Simulation summary

DFT-PBEsol predicts that Ni₄ScHfSi₄ [Cmmm, #65] has an average distance between Hf and its 16 nearest neighbours of 2.957 Å.